Simulation summary

With Boltzmann equation in r2SCAN+U, we obtain for V3(BO3)2 [Pnnm] (temperature: 300) a mean width of the phonons, as a share of their frequency, at 300 K by the Boltzmann equation in r2SCAN+U of 0.77 % and a share of the lattice thermal conductivity that is tunnelling between modes at 300 K by the Boltzmann equation in r2SCAN+U of 1.54 %.

Calculations on NaNiCr(PO4)2 [Cm] (temperature: 300) with Boltzmann equation in r2SCAN+U yield a mean width of the phonons, as a share of their frequency, at 300 K by the Boltzmann equation in r2SCAN+U of 2.38 % and a share of the lattice thermal conductivity that is tunnelling between modes at 300 K by the Boltzmann equation in r2SCAN+U of 8.91 %.

With Boltzmann equation in r2SCAN+U, we obtain for Mn2TiO6 [P42/mnm] (temperature: 300) a mean width of the phonons, as a share of their frequency, at 300 K by the Boltzmann equation in r2SCAN+U of 1.16 % and a share of the lattice thermal conductivity that is tunnelling between modes at 300 K by the Boltzmann equation in r2SCAN+U of 2.64 %.

Calculations on LiFe2CrRh2O8 [P43212] (temperature: 300, grain: 50) with Boltzmann equation in r2SCAN+U yield a mean width of the phonons, as a share of their frequency, at 300 K by the Boltzmann equation in r2SCAN+U of 0.94 % and a share of the lattice thermal conductivity that is tunnelling between modes at 300 K by the Boltzmann equation in r2SCAN+U of 1.84 %.